DFT results

Si-I, arsenic-carbon pair (As_Si–C_Si), net spin 0 μB at charge +1 and 1 μB at charge 0 by DFT-HSE06 (remark: the pair isn't bound at some charges; such barriers missed their lab check, and real ones can be far lower) -> classical hole capture barrier at charge 0 from the configuration coordinate diagram 0.00 eV
2H-AlN, phosphorus-on-aluminum substitution (P_Al), charge -2, P relaxed off the site, no free-carrier scattering, 1e20 defects/cm³, 300 K, relaxation-time approximation by PBEsol (partly with r²SCAN force constants) + T-matrix and Boltzmann transport (remark: the same calculation in r2SCAN missed its lab check on dopants that give free carriers; the defect's scattering is probably a little low) -> phonon frequency at 50% thermal conductivity accumulation 4.9 THz, cutoff phonon mean free path for 50% accumulation of κ_lat 53 nm
a-HfO2 with an OH site density of 6.7 sites/nm², reaction MoO2Cl2 → MoO2Cl* + Cl*, 1.19 nm² cell by r²SCAN+rVV10 (remark: this method missed its lab check on barriers; a higher saddle may lie on the way; one patch of a glass that a learned potential made; other bonds change too; the saddle may be that of another motion) -> activation barrier from the adsorbed state 0.19 eV, transition-state level, with the zero of energy at the separated reactants -1.74 eV
gaseous Si(iBu)F2, name: difluoro(isobutyl)silicon by ωB97M-V//ωB97X-D3(BJ) -> √⟨r²⟩ of the orbital emptied upon vertical ionization 1.7 Å
the gas-phase dissociative ionization e⁻ + CCl2Br2 → CCl2Br + Br⁺ + 2 e⁻ by B2GP-PLYP-D3(BJ)//ωB97X-D3(BJ) (remark: this method's mean absolute error is over its lab check's limit) -> thermodynamic threshold (T = 0 K) 13.88 eV
a-TiO2 with an OH site density of 4.1 sites/nm², reaction O-H* + HfCl4 → O-HfCl3* + HCl at a full inhibitor layer of acetic acid (bound by AcOH + OH* → C2H3O2* + H2O; 4.1 per nm²), less one molecule per cell,, 1.46 nm² cell, gas at 10 Pa by transition-state theory on HSE06-D3(BJ)//r²SCAN+rVV10 (remark: not checked against measurements; one patch of a glass that a learned potential made; with estimated vibrations) -> Arrhenius parameter E_a for the rate constant from the adsorbed state at 250 °C 0.56 eV, log10 of the rate constant from the adsorbed state in s⁻¹ at 250 °C 7.7, log10(k_rev/s⁻¹) at 250 °C 11.8, E_a for desorption of the gaseous product (Arrhenius, 250 °C) 0.31 eV, log10 k in s⁻¹ for the product desorption step at 250 °C 12.8, log10 of the fraction of impinging molecules that react at 250 °C 0.0
reaction O2* → 2 O* on Ru(0001) precovered with 2.9 tmm per nm², 1.02 nm² cell, tmm: trimethylenemethane by r²SCAN+rVV10//rev-vdW-DF2 (remark: not checked against measurements; an adsorbed state may be short-lived) -> reaction energy with each species adsorbed separately -3.76 eV
gaseous Al(SiH2CH3)(CH3)2 by ωB97X-D3(BJ) -> electric dipole magnitude 1.08 D
clean (110) surface of molybdenum, reaction MoOF4 → MoOF3* + F* at a full inhibitor layer of butanethiol (bound by BuSH → C4H9S* + ½ H2; 5.9 per nm²), less one molecule per cell,, 1.54 nm² cell by rev-vdW-DF2//r²SCAN+rVV10 (remark: not checked against measurements; the inhibitors move aside, over an unknown barrier) -> adsorbed-product state energy with respect to the isolated reactants -2.38 eV
quartz (O2Si) (space group P3221), sulfur-on-oxygen substitution (S_O), net spin 0 μB at charge +2 and 1 μB at charge +1 by DFT-r2SCAN (remark: it has rearranged away from the named sites; the same atoms are lower as another defect; one charge would lose its carrier to a band; such energies were too low in their lab check) -> classical (Franck-Condon) emission energy for radiative electron capture at charge +2 4.06 eV, vertical hole photoionization energy of the defect in charge state +2 2.55 eV
reaction AlCpCl* → AlCl* + (Cp)* on Al/Co-terminated CoAl(110) by RPBE//rev-vdW-DF2 (remark: this method puts whole depositions too far uphill) -> reaction energy with each species adsorbed separately 0.10 eV
interstitial C near the interface of SiO2 on the polar faces of 4H-SiC, 3.3 Å into the amorphous SiO2 from interface 1, the Si face, (0001), of 4H-SiC against SiO2, bonded to 1 O + 1 Si at charge +2, bonded to 1 O + 2 Si at charge -2 by DFT-HSE06 (remark: one site in one model; includes a wider rearrangement of the stack; this method missed its lab check) -> Fermi level above the amorphous SiO2 VBM at which charge states +1 and 0 have equal formation energy 2.83 eV, E_CBM(a-SiO2) − ε(+1/0) 4.64 eV, (0/-1) charge transition level above the VBM of 4H-SiC 2.71 eV, energy of the 4H-SiC CBM above the 0/-1 transition level 0.43 eV, Fermi level above the amorphous SiO2 VBM at which charge states 0 and -1 have equal formation energy 5.01 eV, E_CBM(a-SiO2) − ε(0/-1) 2.46 eV